| crystal | symmetry | system | method | remark | result | measured |
|---|---|---|---|---|---|---|
| Al₂BIr₆ | Fm3̄m, no. 225 | - | DFT-r2SCAN | - | lattice constant a 7.869 Å; density 16.61 g/cm³; mean distance to the nearest neighbour 2.200 Å; shortest distance between two atoms 2.034 Å | - |
| InMg₇ | Fm3̄m, no. 225 | - | DFT-PBEsol | doubtful | density of states within about 0.4 eV of the Fermi level 0.415 states/eV per atom | - |
| AlAs₄Ga₅P₂ | Pmm2, no. 25 | neutral V(P) center (site 1 of 2), 24-atom cell, from the pure elements | DFT-r2SCAN | - | formation energy 3.34 eV | - |
| C₇Hf₅NbTi | Cm, no. 8 | neutral V(C) center (site 5 of 7), 42-atom cell | DFT-HSE06 | - | density of states within about 0.4 eV of the Fermi level 0.166 states/eV per atom | - |
| AgCa₂Ge₄Pt₃ | P4̄m2, no. 115 | neutral V(Pt) center (4-fold site), 30-atom cell | DFT-PBEsol | - | density of states within about 0.4 eV of the Fermi level 0.456 states/eV per atom | - |
| PdPtTi₁₀ | C2/m, no. 12 | - | DFT-HSE06 | - | density of states within about 0.4 eV of the Fermi level 0.775 states/eV per atom; shear modulus (Hill average) 53.10 GPa; Young's modulus (Hill average) 141.7 GPa; Poisson's ratio (Hill average) 0.334; longitudinal speed of sound in a polycrystal 5.689 km/s; transverse speed of sound in a polycrystal 2.838 km/s | - |
| ThSi2-type Si₂Y | - | Al(Si) center, 1 in 20 | DFT-HSE06 | - | density of states within about 0.4 eV of the Fermi level 0.354 states/eV per atom | - |
| Cl₃Cu₄I | P4̄3m, no. 215 | - | DFT (LDA) | - | mean electron effective mass 0.24 m_e | - |
| Nb₂Sb₁₂Te₂₁ | R3̄, no. 148 | far pair | DFT-PBEsol | - | net spin moment of the cell 0.000 μB; largest spin moment on one atom 0.000 μB | - |
| LiFeO3 | Pnna | (100) surface, 7.1 Å film | DFT-PBEsol | not the ground state | density of states within about 0.2 eV of the Fermi level 0.348 states/eV per atom; spin polarisation near the Fermi level -76.99 %; largest spin moment on one atom 1.870 μB | - |
| Fe2PtNi | I4/mmm | - | BEEF-vdW | - | density of states within about 0.2 eV of the Fermi level 0.619 states/eV per atom; mean Fermi velocity 4.415 10⁵ m/s; spin polarisation near the Fermi level -50.99 %; largest spin moment on one atom 2.798 μB | - |
| Br₂CdCl₄RbSb | C2, no. 5 | - | DFT-PBEsol | doubtful | hole mass (harmonic mean over directions) 4.194 m_e | - |
| Mo₂PtTi₃ | Cmmm, no. 65 | (010) surface, 19.9 Å film | DFT-PBEsol | - | work function 4.38 eV | - |
| YAu2GaAl | P4/nmm | neutral Au vacancy (4-fold site), 30-atom cell | AM05 | - | density of states within about 0.4 eV of the Fermi level 0.486 states/eV per atom | - |
| Na2GeSe3 | P21/c | As substituting for Se (site 2 of 3), 1 in 24 | DFT (LDA) | - | net spin moment of the cell 1 μB; largest spin moment on one atom 0.634 μB | - |
| Al₃As₃InSb | P3m1, no. 156 | (112̄0) surface, 10.4 Å film | DFT-HSE06 | - | calculated band gap 1.68 eV | - |
| GeO₅SnZn | C2/c, no. 15 | - | DFT-r2SCAN | - | mean distance from Ge to its 4 nearest neighbours 1.763 Å | - |
| Ta3RhPt2 | P4/mmm | - | DFT-PBEsol | - | density of states within about 0.4 eV of the Fermi level 0.642 states/eV per atom; shear modulus (Hill average) 116.5 GPa; Young's modulus (Hill average) 305.4 GPa; elastic constant C11 479.8 GPa; elastic constant C12 129.7 GPa; elastic constant C13 182.7 GPa | - |
| Cs₂Sb₂Sn | C2/c, no. 15 | Se(Sb) center, 1 in 12 | MACE-MPA-0 (machine-learned potential) | - | substitution energy -1.20 eV | - |
| Cd3O2S | Cc | - | HSEsol | - | calculated smallest direct gap 1.036 eV | - |
| ceria (CeO₂) | - | - | AK13 | - | calculated widest gap near the Fermi level 2.100 eV; calculated gap between filled and empty levels 2.100 eV | band gap 3.2 eV (approximate value) |
| Ge₂Y₃ | P4/mbm, no. 127 | (100) surface, 11.3 Å film | r2SCAN+D3(BJ) | - | density of states within about 0.2 eV of the Fermi level 0.917 states/eV per atom | - |
| MnFeGe | Pmmn | (010) surface, 9.4 Å film | DFT-PBEsol | - | net magnetic moment 1.69 μB/atom | - |
| Cu₄Hg₂ISn₂Te₇ | Cm, no. 8 | far pair | DFT-PBEsol | - | interaction energy of the pair (negative for attraction) -0.082 eV | - |